CuGaSn3O8 (Cm), neutral Sn vacancy (site 1 of 2), 26-atom cell, from the pure elements; HSE06 (remark: doubtful: it includes the strain energy of another functional's geometry); defect formation energy: 6.57 eV
In5Sr (F-43m), neutral Sr-site vacancy, indium-rich, 24 atoms/cell; HSE06 (remark: doubtful: it includes the strain energy of another functional's geometry); defect formation energy: 1.07 eV
NbVO4 (Pmma), neutral vanadium self-interstitial, 24-atom supercell, elemental reference states; r2SCAN; defect formation energy: 2.23 eV
Pd9MoMg2 (P4/mmm), neutral Mo-site vacancy, 48-atom supercell, elemental reference states; HSE06 (remark: doubtful: it includes the strain energy of another functional's geometry); defect formation energy: 1.34 eV
ZnCd3S2Se2 (Amm2), neutral Se-site vacancy, 32-atom supercell, elemental reference states; PBEsol; defect formation energy: 1.94 eV
CoPdGe (P-62m), neutral Ge-site vacancy (next to 3 Co, 2 Ge and 6 Pd), 27-atom supercell, elemental reference states; r2SCAN (remark: not the ground state); defect formation energy: 0.69 eV
Ga7InSe5S3 (P3m1), neutral Ga self-interstitial, 48-atom supercell, elemental reference states; rVV10; defect formation energy: 1.41 eV
Ni6FeCr (P4/mmm), neutral Cr on the Ni site (next to 4 Cr and 8 Ni), 32-atom supercell, elemental reference states; SCAN+rVV10 (remark: doubtful: it includes the strain energy of another functional's geometry); defect formation energy: 0.99 eV
Ti2C (P-3m1), neutral C self-interstitial, titanium-rich, 27 atoms/cell; rMS-RPBEl (remark: doubtful: it includes the strain energy of another functional's geometry); defect formation energy: 0.21 eV
Cu4PtLa (F-43m), neutral Pt-site vacancy, 24-atom supercell, elemental reference states; PBEsol; defect formation energy: 2.07 eV
Zn8S5Se3 (Pmm2), neutral Se on the S site (site 3 of 3), 32-atom supercell, elemental reference states; AM05 (remark: doubtful: it includes the strain energy of another functional's geometry); defect formation energy: 0.10 eV
ZnBeTe2 (P-4m2), neutral H interstitial, 32-atom supercell, elemental reference states; PBEsol+D3(BJ) (remark: doubtful: it includes the strain energy of another functional's geometry); defect formation energy: 1.56 eV
RuZr2Ge2 (P4/mbm), neutral Ru-site vacancy, 30-atom supercell, elemental reference states; r2SCAN+rVV10+SOC (remark: doubtful: it includes the strain energy of another functional's geometry); defect formation energy: 2.35 eV
HfCaLi2F8 (I-4), neutral H interstitial, 24-atom supercell, elemental reference states; HSE06; defect formation energy: 2.85 eV
Sc2ZrAl5 (I4/mmm), neutral Zr interstitial, 32-atom cell, from the pure elements; r2SCAN+SOC (remark: doubtful: it includes the strain energy of another functional's geometry); defect formation energy: 2.31 eV
ZrTaSeTe3 (P3m1), neutral Ta-on-Zr antisite, 24-atom cell, from the pure elements; LDA (remark: doubtful: it includes the strain energy of another functional's geometry); defect formation energy: 1.95 eV
YLaSbO2 (I4mm), neutral B interstitial, 25-atom supercell, elemental reference states; rev-vdW-DF2 (remark: doubtful: it includes the strain energy of another functional's geometry); defect formation energy: 2.11 eV
Al2GaAs3 (Cmc21), neutral Ga-site vacancy, 72-atom supercell, elemental reference states; BEEF-vdW (remark: doubtful: it includes the strain energy of another functional's geometry); defect formation energy: 3.35 eV
Zn3MgSi2O8 (Imm2), neutral Si on the Zn site (4-fold site), 28-atom supercell, elemental reference states; PBEsol+D3(BJ) (remark: doubtful: it includes the strain energy of another functional's geometry); defect formation energy: 2.09 eV
IrWHf2O8 (Cmmm), neutral Hf-site vacancy, 24-atom supercell, elemental reference states; r2SCAN; defect formation energy: 8.80 eV
L12 Ni3Cr, neutral Ni on the Cr site, chromium-rich, 32 atoms/cell; r2SCAN (remark: doubtful); defect formation energy: 0.63 eV
TaNbO5 (P2/m), neutral Ta-on-Nb antisite, 28-atom cell, from the pure elements; PBEsol (remark: doubtful: the cell isn't fully relaxed); defect formation energy: -0.70 eV
Ni2NbSi2 (I4/mmm), neutral Nb on the Si site, 25-atom supercell, elemental reference states; r2SCAN; defect formation energy: 3.73 eV
TiIn2CaO6 (R3), neutral In on the Ca site, 40-atom supercell, elemental reference states; r2SCAN; defect formation energy: 4.49 eV
InGa6Sb7 (R3m), neutral Cu interstitial, 42-atom cell, from the pure elements; r2SCAN (remark: doubtful); defect formation energy: 1.52 eV
BiSr5As2 (I4/mcm), neutral Sr-site vacancy (3-fold site), 32-atom supercell, elemental reference states; r2SCAN+SOC (remark: doubtful: it includes the strain energy of another functional's geometry); defect formation energy: 1.68 eV
Zn6Ag5La3 (C2/m), neutral C interstitial, 28-atom supercell, elemental reference states; r2SCAN+D3(BJ)-ATM (remark: doubtful: it includes the strain energy of another functional's geometry); defect formation energy: 1.81 eV
Sn2ZnCa4 (R-3m), neutral H interstitial, 28-atom supercell, elemental reference states; PBEsol; defect formation energy: 0.22 eV
TiZrBa2O6 (Fm-3m), neutral Zr on the Ti site, 40-atom supercell, elemental reference states; PBEsol; defect formation energy: -0.36 eV
GaIn5P5Sb (Pmm2), neutral In-site vacancy (site 2 of 5), 24-atom supercell, elemental reference states; PBEsol; defect formation energy: 2.07 eV
MnHfF6 (Fm-3m), neutral Mn vacancy, 32-atom cell, from the pure elements; r2SCAN+rVV10 (remark: doubtful: it includes the strain energy of another functional's geometry); defect formation energy: 8.07 eV
La8Ge5Sb (I-4), neutral Sb on the Ge site (site 2 of 2), 28-atom supercell, elemental reference states; PET-OMAD-S (machine-learned potential); defect formation energy: -0.68 eV